formula  symmetry  system  theory  computed minimum direct band gap [eV]
C₁₀H₁₀Cl₄N₂Pt  C2/m, no. 12  at a pressure of 3 GPa  r²SCAN+D3(BJ)  1.148